HSE06 predicts that an O vacancy holding one H (charge 0; as H on metal; the missing O was bonded to 1 In and 3 Zn; nearest metals Zn at 1.8 Å, Zn at 1.9 Å, In at 2.1 Å, Zn at 2.3 Å and Zn at 3.4 Å) in amorphous InGaZnO4 of low density (4.75 g/cm³) (remark: not checked against measurements; a learned potential made the glass; a separate and much higher structure than the next lower charge's) has an energy above the average of the two neighbouring charge states (positive values indicate a form that is never stable) of 1.73 eV.